- clean amorphous InGaZnO4, surface Zn atom (bonded to 3 O, and to Cl of the adsorbate; 1.5 Å below the adsorbate-free surface's top heavy atom) beside reacted Cl2 (split into Cl (on Zn) and Cl (on O and Zn)), at a coverage of 0.86/nm²: r2SCAN ΔSCF on r2SCAN+rVV10 geometries (remark: its lab check passed, but had no case like this; one small patch, and a learned potential made the glass; its calibration, in a metal, may not carry over; other products may be lower) Zn 2p3/2 binding energy (referenced to the vacuum level of the adsorbate-free surface, calibrated to one measured line) 1027.49 eV
- hydroxylated wurtzite ZnO(10-10), with 3.0 terminal OH, 3.0 bridging OH and 3.0 H2O per nm², surface Zn atom (bonded to 4 O; 1.6 Å below the surface's top heavy atom; one of 8 alike): r2SCAN ΔSCF on r2SCAN+rVV10 geometries (remark: its calibration, in a metal, may not carry over) binding energy Eb of the zinc 2p3/2 level with respect to the vacuum level on a scale anchored to one measured peak 1026.02 eV